Computed values

We ran GGA-PBEsol on a nickel-for-iron substitution (Ni_{Fe}) in FeCaSbO5 in C2/c, #15 (site fraction 1/4) and found that its net spin magnetic moment per cell is 2 Bohr magnetons and its largest local magnetic moment (spin contribution) is 3.639 Bohr magnetons.

When a sheet of In2S2Se in R-3m, #166 (2-layer) is calculated with GGA-PBEsol (remark: doubtful: the cells may differ in a second way, such as a distortion that only some of them made, so their differences needn't come from the stated change), the computed direct gap Eg,dir is 1.165 eV.

When the (100) surface of LaRhPdSbAs in P4/nmm (8.9 Å film) is calculated with r2SCAN+SOC (remark: doubtful: it includes the strain energy of another functional's geometry), the surface energy σ is 1.1 J/m².

We ran GGA-PBEsol on a neutral In interstitial in Ca5In2 in C2/c (28-atom cell) and found that its electronic density of states near the Fermi level (within about 0.4 eV) is 0.581 states/eV per atom.

We ran r2SCAN+SOC on a hafnium-for-scandium substitution (Hf_{Sc}) (site 2 of 3) in AlSc3Y2N6 in C2, #5 (site fraction 1/9) (remark: doubtful) and found that its substitutional energy is -0.1 eV.

When Ag4LaMg5 in P4/mmm, #123 is calculated with PET-MAD-S 1.6 (machine-learned potential), the elastic stiffness coefficient c44 is 46.43 GPa, the isotropic Poisson ratio (VRH) is 0.287, the longitudinal wave velocity of the polycrystalline aggregate is 3.926 km/s, the polycrystalline transverse sound velocity is 2.147 km/s and the Debye temperature from elastic constants is 261.9 K.

When neutral interstitial hydrogen (H_{i}) in AlPd6Y in P4/mmm, #123 (vs. pure elements, 32 atoms/cell) is calculated with r2SCAN+D3(BJ), the E_f is -0.4 eV.

When a (110) film of CuAu5Sn4 (about 12 Å thick) is calculated with HSE, the electron work function is 4.3 eV.

We ran r2SCAN+rVV10 on Rb4K2AsBi in P3m1 (remark: doubtful: it includes the strain energy of another functional's geometry) and found that its ΔH_mix relative to K6AsBi (P-6m2) and Rb6AsBi (P-6m2) is 12.96 meV per atom.

When Li4Sr2AsPH2 in Amm2 is calculated with DD-RSH-CAM, the computed energy gap is 2.2 eV.

When In2Ag in Fm-3m, #225 is calculated with optB88-vdW (remark: doubtful), the electronic density of states near the Fermi level (within about 0.4 eV) is 0.359 states/eV per atom.

When ordered Ta1.5Nb0.5S5 in P1, #1 is calculated with PET-OMAD-S (machine-learned potential), the isotropic shear modulus μ (Hill approximation) is 30.31 GPa, the VRH-averaged elastic modulus E is 73.84 GPa, the highest Gamma-point phonon wavenumber of the calculated cell is 443.5 cm-1, the ΔH_mix relative to Ta2S5 (C2/c) and Nb2S5 (C2/c) is -0.446 meV per atom, the isotropic Poisson ratio (VRH) is 0.218 and the longitudinal wave velocity of the polycrystalline aggregate is 3.888 km/s.

We ran GGA-PBEsol on the InCa3N3 (0001) surface in P6_3/m, #176 (slab thickness = 10.0 Å) and found that its surface energy σ is 0.6 J/m².

When the neutral nickel vacancy (V_{Ni}) (site 1 of 2) in Al4Ni2PtRu in P4/mmm, #123 (supercell size: 32 atoms) is calculated with r²SCAN, the mean radial shift ⟨Δr⟩ of the defect's first neighbours (negative if inward) is -0.027 Å and the maximum host-atom displacement Δr_max is 0.027 Å.

As measured, Cr5BSi3 (P63/mcm) has a = 7.06, c = 4.73 Å (Mn5Si3 type (D88)). When Cr5BSi3 in P6_3/mcm, #193 is calculated with GGA-PBEsol, the unit-cell parameter a is 6.943 Å and the unit cell dimension c is 4.634 Å.

We ran r2SCAN+SOC on Pd3K2Te4 in Fmmm, #69 and found that its me* is 0.44 mₑ.

When Pt2CoFe in Cmmm, #65 is calculated with BEEF-vdW, the electronic density of states near the Fermi level (within about 0.4 eV) is 0.937 states/eV per atom, the spin polarization around the Fermi energy is -60.16 % and the largest local magnetic moment (spin contribution) is 3.025 Bohr magnetons.

We ran PET-OMat-S+D3(BJ) (machine-learned potential) on a phosphorus-for-sulfur substitution (P_{S}) in SnHgCu2S2Se2 in C2, #5 (site fraction 1/8) and found that its substitutional energy is 1.0 eV.

We ran TPSS on neutral phosphorus on the ruthenium site (P_{Ru}) in Ru4ThP12 in Im-3, #204 (supercell size: 34 atoms) and found that its computed energy of the lowest unoccupied state relative to the highest occupied state is 0.000 eV.

When Ti7TaN4 in Immm, #71 (small pair separation) is calculated with mBEEF, the electronic density of states near the Fermi level (within about 0.4 eV) is 0.471 states/eV per atom.

We ran GGA-PBEsol on the Cd2CaCs2S4 (010) surface in C2/m, #12 (slab thickness = 6.3 Å) (remark: doubtful: the cell's symmetry or starting geometry may have kept it from a lower structure) and found that its electron affinity (EA) is 2.7 eV.

When Fe substituting for Ir in IrAg2Zn5 in C2/m (1 in 4) is calculated with GGA-PBEsol, the electronic density of states near the Fermi level (within about 0.4 eV) is 0.330 states/eV per atom, the spin polarization around the Fermi energy is -10.66 % and the largest local magnetic moment (spin contribution) is 1.969 Bohr magnetons.

When GaAl3Y4O12 in P-1, #2 is calculated with SCAN0, the computed energy gap is 8.6 eV.

We ran MACE-MPA-0 (machine-learned potential) on the (10-10) surface of CsMgBr3 in P63/mmc (6.5 Å film) and found that its surface energy σ is 0.1 J/m².

We ran WC on the Ga2MoTi3 (110) surface in P4/mmm, #123 (slab thickness = 11.3 Å) and found that its electronic density of states near the Fermi level (within about 0.2 eV) is 0.960 states/eV per atom.

We ran GGA-PBEsol on the Bi5Sb7 (010) surface in Cm, #8 (slab thickness = 19.9 Å) and found that its electron affinity (EA) is 4.1 eV.

When LiH3Si2O6 in Fdd2 is calculated with r²SCAN, the static εr is 6.

We ran SevenNet-0 (machine-learned potential) on Ti3C2N in Immm, #71 (remark: without LO-TO splitting) and found that its highest phonon wavenumber at q = 0 (without LO–TO splitting) is 607 cm-1.

When the AlCoGe (100) surface in P4/nmm, #129 (slab thickness = 9.7 Å) is calculated with GGA-PBEsol (remark: doubtful: the differences between the cells may be largely numerical noise or rounding), the electron work function is 4.8 eV.

We ran r²SCAN on the Fe5V4Nb (110) surface in P4/mmm, #123 (slab thickness = 7.9 Å) (remark: doubtful) and found that its electron work function is 4.5 eV.

When the (100) surface of InAl4N5 in I-4 (14.2 Å film) is calculated with DFT-LDA, the electron affinity (EA) is 5.2 eV.

When In2La3 in Immm, #71 is calculated with GGA-PBEsol, the electronic density of states near the Fermi level (within about 0.2 eV) is 0.875 states/eV per atom.